Calculated properties

crystal; space group; system; method; remark; result
CoAl; No. 221; under uniaxial strain perpendicular to (111), in-plane lattice parameters fixed; r²SCAN; run without spin, though a magnetic state lies lower at the highest stress; "strain energy (at 18% tensile strain) 286.0 meV/atom; strain energy (at 21% tensile strain) 360.3 meV/atom; strain energy (at 24% tensile strain) 436.6 meV/atom; strain energy (at 27% tensile strain) 513.6 meV/atom; strain energy (at 30% tensile strain) 590.8 meV/atom; strain energy (at 33% tensile strain) 667.6 meV/atom"
AlP; F-43m; in shear on (111) along [-1-12], other stresses relaxed; r²SCAN; -; "strain energy (at 1.4% shear strain) 0.5 meV/atom; strain energy (at 3.5% shear strain) 3.4 meV/atom; strain energy (at 7% shear strain) 14.1 meV/atom; strain energy (at 10.5% shear strain) 32.6 meV/atom; strain energy (at 14% shear strain) 59.6 meV/atom; strain energy (at 17.5% shear strain) 95.4 meV/atom"
Mo2C; No. 60; ζ-Fe2N-type, a shortest and b longest, slip plane (010), shear direction [100], other stresses zero; r²SCAN; -; "strain energy (at 1.4% shear strain) 1.4 meV/atom; strain energy (at 3.5% shear strain) 8.9 meV/atom; strain energy (at 7% shear strain) 35.1 meV/atom; strain energy (at 10.5% shear strain) 76.6 meV/atom; strain energy (at 14% shear strain) 129.9 meV/atom"
AuAl2; No. 225; cubic fluorite, shear plane (001), shear direction [110], all other σ_ij = 0; r²SCAN; past the first instability in r2SCAN; strain energy (at 28% shear strain) 232.5 meV/atom
W; No. 229; ordered substitutional alloy with Ca occupying 1/16 of the W sites, charge-neutral W15Ca cell with Pm-3m symmetry, uniaxial tensile loading along [100], all other stress components relaxed to zero; r²SCAN; -; "strain energy (at 15% tensile strain) 268.9 meV/atom; strain energy (at 17.5% tensile strain) 331.4 meV/atom"
WC; No. 187; WC-type phase, under pure shear stress on (11-22) along [11-2-3]; r²SCAN; -; "strain energy (at 21% shear strain) 399.1 meV/atom; strain energy (at 24.5% shear strain) 522.6 meV/atom; strain energy (at 28% shear strain) 653.8 meV/atom; strain energy (at 29.8% shear strain) 719.9 meV/atom; strain energy (at 31.5% shear strain) 789.0 meV/atom"
In2O3; No. 206; bixbyite structure, shear on (011) along [100], other stress components relaxed; r²SCAN; -; "strain energy (at 1.4% shear strain) 0.5 meV/atom; strain energy (at 3.5% shear strain) 3.2 meV/atom; strain energy (at 7% shear strain) 13.0 meV/atom; strain energy (at 10.5% shear strain) 29.1 meV/atom; strain energy (at 14% shear strain) 51.3 meV/atom; strain energy (at 17.5% shear strain) 79.2 meV/atom"
TiN; No. 225; [221] tensile deformation with full transverse and shear relaxation; r²SCAN; past the first instability in r2SCAN; strain energy (at 12.5% tensile strain) 180.1 meV/atom
TaAl3; No. 139; D0₂₂, (001)[110] shear, other stress components relaxed; r²SCAN; -; "strain energy (at 1.4% shear strain) 1.1 meV/atom; strain energy (at 3.5% shear strain) 7.0 meV/atom; strain energy (at 7% shear strain) 27.7 meV/atom; strain energy (at 10.5% shear strain) 61.1 meV/atom; strain energy (at 14% shear strain) 106.1 meV/atom; strain energy (at 17.5% shear strain) 160.1 meV/atom"
CdSe; No. 216; under (111)[1-10] shear, all other stress components relaxed; r²SCAN; -; strain energy (at 38.5% shear strain) 106.1 meV/atom